DFT results

- vaterite-type TmBO<sub>3</sub> (C2/c, #15): r2SCAN shifted to the HSE06 gap (remark: 4f levels left out) onset of direct absorption at 1 per μm 7.75 eV, calculated onset above band gap 0.20 eV, onset of direct absorption at 10 per μm 8.09 eV, direct absorption at 589 nm 0.00 per μm, efficiency of an ideal solar cell 0.5 μm thick by direct absorption 0.0 %
- monoclinic K1 O12 P4 Y1 (C2/c, #15): r2SCAN shifted to the HSE06 gap onset of direct absorption at 1 per μm 8.09 eV, calculated onset above band gap 0.61 eV, onset of direct absorption at 10 per μm 8.88 eV, direct absorption at 589 nm 0.00 per μm, efficiency of an ideal solar cell 0.5 μm thick by direct absorption 0.0 %
- tetragonal potassium magnesium tin selenide K<sub>2</sub>MgSnSe<sub>4</sub> (I-42m, #121): r2SCAN+rVV10 shifted to the HSE06 gap onset of direct absorption at 1 per μm 3.01 eV, calculated onset above band gap 0.07 eV, onset of direct absorption at 10 per μm 3.33 eV, direct absorption at 589 nm 0.00 per μm, efficiency of an ideal solar cell 0.5 μm thick by direct absorption 4.3 %
- triclinic calcium lead copper fluoride Ca<sub>2</sub>PbCuF<sub>8</sub> (P-1, #2): r2SCAN shifted to the HSE06 gap onset of direct absorption at 1 per μm 4.23 eV, calculated onset above band gap 0.29 eV, onset of direct absorption at 10 per μm 7.69 eV, direct absorption at 589 nm 0.00 per μm, efficiency of an ideal solar cell 0.5 μm thick by direct absorption 0.0 %
- rhombohedral F6 Mg1 Si1 (R-3, #148): r2SCAN shifted to the HSE06 gap onset of direct absorption at 1 per μm 10.96 eV, calculated onset above band gap 0.55 eV, onset of direct absorption at 10 per μm 11.32 eV, direct absorption at 589 nm 0.00 per μm, efficiency of an ideal solar cell 0.5 μm thick by direct absorption 0.0 %
- orthorhombic Ge1 O6 Ti2 (Ibam, #72): r2SCAN shifted to the HSE06 gap onset of direct absorption at 1 per μm 5.84 eV, calculated onset above band gap 0.17 eV, onset of direct absorption at 10 per μm 5.91 eV, direct absorption at 589 nm 0.00 per μm, efficiency of an ideal solar cell 0.5 μm thick by direct absorption 0.0 %
- triclinic Ag3 As1 Mo3 O13 (P-1, #2): r2SCAN shifted to the HSE06 gap onset of direct absorption at 1 per μm 2.85 eV, calculated onset above band gap 0.04 eV, onset of direct absorption at 10 per μm 3.23 eV, direct absorption at 589 nm 0.00 per μm, efficiency of an ideal solar cell 0.5 μm thick by direct absorption 6.2 %
- trigonal Ge2 O9 Sr3 Ti1 (P-3m1, #164): r2SCAN shifted to the HSE06 gap onset of direct absorption at 1 per μm 4.59 eV, calculated onset above band gap 0.39 eV, onset of direct absorption at 10 per μm 4.80 eV, direct absorption at 589 nm 0.00 per μm, efficiency of an ideal solar cell 0.5 μm thick by direct absorption 0.0 %
- orthorhombic gadolinium niobium oxide Gd<sub>3</sub>NbO<sub>7</sub> (C222<sub>1</sub>, #20): r2SCAN shifted to the HSE06 gap onset of direct absorption at 1 per μm 4.70 eV, calculated onset above band gap 0.36 eV, onset of direct absorption at 10 per μm 5.21 eV, direct absorption at 589 nm 0.00 per μm, efficiency of an ideal solar cell 0.5 μm thick by direct absorption 0.0 %
- monoclinic lithium zinc bromide LiZnBr<sub>3</sub> (P2<sub>1</sub>/m, #11): r2SCAN+rVV10 shifted to the HSE06 gap onset of direct absorption at 1 per μm 4.81 eV, calculated onset above band gap 0.07 eV, onset of direct absorption at 10 per μm 5.48 eV, direct absorption at 589 nm 0.00 per μm, efficiency of an ideal solar cell 0.5 μm thick by direct absorption 0.0 %
- triclinic Bi6 O18 Te1 Ti3 (P1, #1): r2SCAN shifted to the HSE06 gap onset of direct absorption at 1 per μm 3.98 eV, calculated onset above band gap 0.24 eV, onset of direct absorption at 10 per μm 4.49 eV, direct absorption at 589 nm 0.00 per μm, efficiency of an ideal solar cell 0.5 μm thick by direct absorption 0.2 %
- rhombohedral barium lanthanum bismuth sulfide Ba<sub>3</sub>LaBiS<sub>6</sub> (R-3c, #167): r2SCAN+rVV10 shifted to the HSE06 gap onset of direct absorption at 1 per μm 3.11 eV, calculated onset above band gap 0.30 eV, onset of direct absorption at 10 per μm 3.67 eV, direct absorption at 589 nm 0.00 per μm, efficiency of an ideal solar cell 0.5 μm thick by direct absorption 3.3 %
- tetragonal Co1 O4 P1 (I-4, #82): r2SCAN+U shifted to the HSE06 gap onset of direct absorption at 1 per μm 3.22 eV, calculated onset above band gap 0.16 eV, onset of direct absorption at 10 per μm 3.29 eV, direct absorption at 589 nm 0.00 per μm, efficiency of an ideal solar cell 0.5 μm thick by direct absorption 2.5 %
- triclinic Cu1 Mn2 O24 P6 Ti3 (P1, #1): r2SCAN+U shifted to the HSE06 gap onset of direct absorption at 1 per μm 4.32 eV, calculated onset above band gap 0.93 eV, onset of direct absorption at 10 per μm 5.59 eV, direct absorption at 589 nm 0.00 per μm, efficiency of an ideal solar cell 0.5 μm thick by direct absorption 0.2 %
- monoclinic Hg1 O8 Te2 U1 (C2/m, #12): r2SCAN+rVV10 shifted to the HSE06 gap onset of direct absorption at 1 per μm 4.39 eV, calculated onset above band gap 0.53 eV, onset of direct absorption at 10 per μm 4.80 eV, direct absorption at 589 nm 0.00 per μm, efficiency of an ideal solar cell 0.5 μm thick by direct absorption 0.0 %
- orthorhombic C<sub>8</sub>H<sub>5</sub>NOS<sub>2</sub> (Pna2<sub>1</sub>, #33): r2SCAN+rVV10 shifted to the HSE06 gap onset of direct absorption at 1 per μm 3.67 eV, calculated onset above band gap 0.02 eV, onset of direct absorption at 10 per μm 3.72 eV, direct absorption at 589 nm 0.00 per μm, efficiency of an ideal solar cell 0.5 μm thick by direct absorption 0.6 %
- triclinic C<sub>12</sub>H<sub>20</sub>N<sub>2</sub>O<sub>2</sub> (P-1, #2): r2SCAN+rVV10 shifted to the HSE06 gap onset of direct absorption at 1 per μm 3.02 eV, calculated onset above band gap 0.03 eV, onset of direct absorption at 10 per μm 3.21 eV, direct absorption at 589 nm 0.00 per μm, efficiency of an ideal solar cell 0.5 μm thick by direct absorption 4.3 %
- NaTi2(PO4)3 (R-3c): r2SCAN shifted to the HSE06 gap onset of direct absorption at 1 per μm 4.49 eV, calculated onset above band gap 0.22 eV, onset of direct absorption at 10 per μm 4.68 eV, direct absorption at 589 nm 0.00 per μm, efficiency of an ideal solar cell 0.5 μm thick by direct absorption 0.0 %
- monoclinic rubidium lanthanum cerium sulfide Rb<sub>3</sub>La<sub>2</sub>CeS<sub>6</sub> (C2/m, #12): r2SCAN+rVV10 shifted to the HSE06 gap onset of direct absorption at 1 per μm 3.18 eV, calculated onset above band gap 0.13 eV, onset of direct absorption at 10 per μm 5.37 eV, direct absorption at 589 nm 0.00 per μm, efficiency of an ideal solar cell 0.5 μm thick by direct absorption 1.9 %
- triclinic C<sub>16</sub>H<sub>19</sub>NO<sub>2</sub>S (P-1, #2): r2SCAN+rVV10 shifted to the HSE06 gap onset of direct absorption at 1 per μm 4.35 eV, calculated onset above band gap 0.01 eV, onset of direct absorption at 10 per μm 4.53 eV, direct absorption at 589 nm 0.00 per μm, efficiency of an ideal solar cell 0.5 μm thick by direct absorption 0.0 %
- monoclinic calcium copper oxide Ca<sub>5</sub>CuO<sub>6</sub> (C2/m, #12): r2SCAN shifted to the HSE06 gap onset of direct absorption at 1 per μm 3.10 eV, calculated onset above band gap 0.10 eV, onset of direct absorption at 10 per μm 3.72 eV, direct absorption at 589 nm 0.00 per μm, efficiency of an ideal solar cell 0.5 μm thick by direct absorption 1.3 %
- Cs2B2S7 (C2/c): r2SCAN+rVV10 shifted to the HSE06 gap onset of direct absorption at 1 per μm 3.98 eV, calculated onset above band gap 0.11 eV, onset of direct absorption at 10 per μm 4.56 eV, direct absorption at 589 nm 0.00 per μm, efficiency of an ideal solar cell 0.5 μm thick by direct absorption 0.0 %
- C30H30N2O16Tm2 (P-1): r2SCAN+rVV10 shifted to the HSE06 gap (remark: 4f levels left out) onset of direct absorption at 1 per μm 4.42 eV, calculated onset above band gap 0.01 eV, onset of direct absorption at 10 per μm 4.76 eV, direct absorption at 589 nm 0.00 per μm, efficiency of an ideal solar cell 0.5 μm thick by direct absorption 0.0 %
- KHgP3O9 (P212121): r2SCAN shifted to the HSE06 gap onset of direct absorption at 1 per μm 5.38 eV, calculated onset above band gap 0.40 eV, onset of direct absorption at 10 per μm 6.02 eV, direct absorption at 589 nm 0.00 per μm, efficiency of an ideal solar cell 0.5 μm thick by direct absorption 0.0 %
- monoclinic calcium yttrium uranium nitride Ca<sub>3</sub>Y<sub>2</sub>UN<sub>6</sub> (C2/m, #12): r2SCAN shifted to the HSE06 gap onset of direct absorption at 1 per μm 2.84 eV, calculated onset above band gap 0.06 eV, onset of direct absorption at 10 per μm 3.05 eV, direct absorption at 589 nm 0.00 per μm, efficiency of an ideal solar cell 0.5 μm thick by direct absorption 6.3 %
- monoclinic C<sub>17</sub>H<sub>16</sub>ClCuN<sub>3</sub>O<sub>2</sub> (P2<sub>1</sub>, #4): r2SCAN+rVV10 shifted to the HSE06 gap onset of direct absorption at 1 per μm 2.95 eV, calculated onset above band gap 0.01 eV, onset of direct absorption at 10 per μm 4.54 eV, direct absorption at 589 nm 0.00 per μm, efficiency of an ideal solar cell 0.5 μm thick by direct absorption 2.1 %
- monoclinic barium gallium oxide BaGa<sub>2</sub>O<sub>4</sub> (C2, #5): r2SCAN shifted to the HSE06 gap onset of direct absorption at 1 per μm 4.82 eV, calculated onset above band gap 0.05 eV, onset of direct absorption at 10 per μm 5.61 eV, direct absorption at 589 nm 0.00 per μm, efficiency of an ideal solar cell 0.5 μm thick by direct absorption 0.0 %
- tetragonal hafnium oxide HfO<sub>2</sub> (P4<sub>2</sub>/nmc, #137): r2SCAN shifted to the HSE06 gap onset of direct absorption at 1 per μm 6.46 eV, calculated onset above band gap 0.09 eV, onset of direct absorption at 10 per μm 6.71 eV, direct absorption at 589 nm 0.00 per μm, efficiency of an ideal solar cell 0.5 μm thick by direct absorption 0.0 %
- weberite-type Sm<sub>3</sub>TaO<sub>7</sub> (Cmcm, #63): r2SCAN shifted to the HSE06 gap (remark: 4f levels left out) onset of direct absorption at 1 per μm 5.45 eV, calculated onset above band gap 0.34 eV, onset of direct absorption at 10 per μm 5.89 eV, direct absorption at 589 nm 0.00 per μm, efficiency of an ideal solar cell 0.5 μm thick by direct absorption 0.0 %
- hexagonal As2 O6 Sr1 (P6<sub>3</sub>/mcm, #193): r2SCAN shifted to the HSE06 gap onset of direct absorption at 1 per μm 6.04 eV, calculated onset above band gap 0.47 eV, onset of direct absorption at 10 per μm 6.47 eV, direct absorption at 589 nm 0.00 per μm, efficiency of an ideal solar cell 0.5 μm thick by direct absorption 0.0 %
- tetragonal potassium calcium neptunium fluoride K<sub>2</sub>CaNpF<sub>8</sub> (I-4m2, #119): r2SCAN shifted to the HSE06 gap onset of direct absorption at 1 per μm 6.83 eV, calculated onset above band gap 2.70 eV, onset of direct absorption at 10 per μm 6.97 eV, direct absorption at 589 nm 0.00 per μm, efficiency of an ideal solar cell 0.5 μm thick by direct absorption 0.0 %
- C7H8S (P21/c): r2SCAN+rVV10 shifted to the HSE06 gap onset of direct absorption at 1 per μm 4.85 eV, calculated onset above band gap 0.13 eV, onset of direct absorption at 10 per μm 4.93 eV, direct absorption at 589 nm 0.00 per μm, efficiency of an ideal solar cell 0.5 μm thick by direct absorption 0.0 %